The O atom (of those within 4 Å) whose 1s level changes most at an O vacancy holding one H (charge -1; with two electrons trapped on metals) in indium zinc oxide (amorphous, 2 In per 1 Zn) was studied in r²SCAN ΔSCF (remark: not checked against measurements; a learned potential made the glass; most sites may ionize in a larger cell; some sites aren't minima in HSE06; most sites include a lasting rearrangement of the glass; most sites are probably less stable than at charge +1), where its dispersion (1 s.d.) of oxygen 1s core-level shifts among 4 sites equals 0.37 eV. Within HSE06 + Boltzmann transport with a constant mean free path, CaAu2Si2 (I4/mmm) (cell and coordinates from the r²SCAN meta-GGA) (remark: the same calculation in r2SCAN missed its lab check) is found to have an ordinary Hall coefficient for B ∥ a and ωcτ ≪ 1 at 295 K (RH < 0 for electrons) of -0.301 ×10⁻¹⁰ m³/C, an initial slope dρ_H/dB of the ordinary Hall resistivity at 295 K for B ∥ c (negative if electron-like) of -0.392 ×10⁻¹⁰ m³/C and a direction-averaged initial slope dρ_H/dB of the ordinary Hall resistivity at 295 K (negative if electron-like) of -0.331 ×10⁻¹⁰ m³/C. The reaction N-H* + Ru(EtCp)2 → N-Ru(EtCp)* + EtCpH (Ru(EtCp)2 = bis(ethylcyclopentadienyl)ruthenium) at a full inhibitor layer of HCOOH (bound by HCOOH + NH2* → CHO2* + NH3; 4.3 per nm²), less one molecule per cell, on a-Si3N4 surface bearing 4.3 NH2 groups and 4.3 NH groups per nm² (supercell area of 1.16 nm²) was studied in optB88-vdW//r²SCAN+rVV10 (remark: not checked against measurements; its edge-sharing tetrahedra may be unusually reactive; one patch of a glass that a learned potential made; the separated products may be too high; the slab has a lower form), where its reaction energy to the fully separated products, referenced to the separated reactants equals 2.03 eV. Within r²SCAN-D4//ωB97X-D3(BJ), dissociative electron attachment to gas-phase RuF3Cl yielding Cl⁻ and RuF3 (remark: not checked against measurements; a ground state's spin is unsure) is found to have a thermochemical threshold at 0 K of -0.65 eV. Within r²SCAN+rVV10, the etch step *IrO2 + *O → IrO3(g) (the Ir is an adatom, and takes O from the terrace) on Ir(111) with a terrace O coverage of 1.0 nm⁻² (cell area 1.02 nm²) (remark: not checked against measurements; the open-shell product is less sure) is found to have a ΔE to the separated products of 4.15 eV and an energy to desorb the gaseous product of 3.19 eV. atomic H adsorbed on Ru(0001) precovered with 1.9 acac per nm² (1.59 nm² cell, acac: acetylacetonate) was studied in RPBE//rev-vdW-DF2 (remark: the same calculation in rev-vdW-DF2 missed its lab check on clean surfaces), where its energy of formation from H2(g) equals -0.35 eV. Within PBEsol + Boltzmann transport with a constant mean free path, YNi2P2 (I4/mmm) (cell and coordinates from the r²SCAN meta-GGA) (remark: not checked against measurements) is found to have a transverse ordinary magnetoresistance Δρ/ρ0 (three-axis mean, B × mean free path = 100 T·nm) of 0.67 %, a transverse ordinary magnetoresistance Δρ/ρ0 (three-axis mean, B × mean free path = 1000 T·nm) of 19 %, a longitudinal orbital magnetoresistance Δρ/ρ at Bℓ = 100 T nm, averaged over three axes of 0.52 % and a longitudinal orbital magnetoresistance Δρ/ρ at Bℓ = 1000 T nm, averaged over three axes of 15 %. Within optB88-vdW//rev-vdW-DF2, an adlayer of SiH on Mo(110) (1.12 nm² cell) is found to have a mean reaction energy per adsorbate for forming the adlayer from SiH4(g) and H2(g), at 14.3 nm⁻² of -0.84 eV. Within B2GP-PLYP-D3(BJ)//ωB97X-D3(BJ), the formation of the loosely bound complex ZnCl(OH2)⁻ and a free Cl atom by DEA to ZnCl2(OH2) in the gas phase (remark: not checked against measurements) is found to have a thermochemical threshold at 0 K of 2.32 eV. the N⁺ + S + 2e⁻ channel of gas-phase NS electron ionization was studied in ωB97M-V//ωB97X-D3(BJ) (remark: not checked against measurements), where its thermochemical threshold at 0 K equals 19.41 eV. Pt6/Cu(111) (energetically best mounded or standing shape) was studied in r²SCAN+rVV10, where its shortest Pt-Pt distance in the cluster equals 2.61 Å, its shortest distance to a surface Cu atom equals 2.40 Å, its sum of the Bader charges of the cluster atoms equals -1.51 e, its net Hirshfeld spin moment of the cluster equals 0.0 μ_B and its adhesion energy from a single-point free-cluster reference at the supported geometry (positive if bound) equals 12.95 eV. Within PBEsol on HSE06 geometries, the Hf vacancy (V_Hf) in ordered Hf0.5Zr0.5O2 (Pc) (polar orthorhombic phase, Hf and Zr in alternate (001) planes, charge -1, spin 1/2, about C1 symmetry, nucleus: Zr with 7 O at 2.05 to 2.33 Å, 4.18 Å from the atom with the most spin) (remark: the state is in doubt; the isotropic part lacks core polarization) is found to have a ⁹¹Zr anisotropic hyperfine coupling constant b (A∥ = a + 2b) of -0.39 MHz. interstitially incorporated Cu in amorphous Nb2O5 (defect charge +1, EF at mid-gap, mean over cells (lowest-energy site in each)) was studied in PBEsol on r²SCAN geometries (remark: not checked against measurements; a learned potential made the glass; the glass settled further in some cells), where its solution energy referenced to bulk Cu equals 0.09 eV and its solution energy relative to a free copper atom equals -3.99 eV. Within DFT (LDA), wurtzite Ga0.75Sc0.25N with La on 2.08% of the cation sites (stress-free, one quasi-random Ga35Sc12LaN48 cell, uniform polarization reversal through the layered hexagonal structure) (remark: not checked against measurements) is found to have a polarization reversal barrier of 252.6 meV per formula unit, an energy difference between the reversed and initial states at fixed dopant positions of 6.9 meV per formula unit and a Ps along c (ΔP/2) of 122.1 μC/cm². Within PBE0-D3(BJ), gaseous [InCl2(NEtMe)]2 is found to have an In-Cl internuclear separation (center-ligand) of 2.329 Å, a smallest In-N interatomic distance, central atom to ligand of 2.195 Å, a maximum centre–ligand In–N bond distance of 2.199 Å, an intrinsic atomic orbital (IAO) charge of the central In atom of 0.97 e, a net Bader charge on the In center of 1.64 e and an intramolecular distance between the two central atoms of 3.173 Å. SiCl2F2_ads → SiCl2F_ads + F_ads on silicon-terminated TaSi2(10-12) was studied in rev-vdW-DF2 (remark: not checked against measurements), where its ΔEr (each adsorbed species calculated separately) equals -0.40 eV.